First-principles data

orthorhombic Ba3AgAu2 in Cmmm by r²SCAN => interband ε2 averaged over 800–2500 nm 5.0